Calculations on a short-circuited RuAl(110)/Hf₀.₅Zr₀.₅O₂(001)/RuAl(110) capacitor with a ferroelectric Pca2_1 film (8 cation planes, ordered alloy, strained CsCl-type RuAl (film lattice), abrupt monodomain, P vs cubic fluorite, +1/2 H per outermost cation at the top interface, P toward the top interface) with RPBE on r2SCAN+rVV10 geometries (remark: not checked against measurements; includes any change in the interface's reconstruction) yield an energy of H addition to the stoichiometric interface, relative to H₂ at 0 K, uncorrected of -0.41 eV per H added.

Calculations on the short-circuited Ru(0001)/Pca2_1-HfO₂(111)/Ru(0001) heterostructure (6 cation planes thick, hcp Ru strained to fit the film, abrupt single-domain model, polarization counted from cubic fluorite, with 1/2 H added for each outermost cation at its top interface, polarized away from the top interface) with PBEsol with a finer k-mesh on r2SCAN+rVV10 geometries (remark: not checked against measurements; includes any change in the interface's reconstruction) yield an energy of H addition to the stoichiometric interface, relative to H₂ at 0 K, uncorrected of -0.36 eV per H added.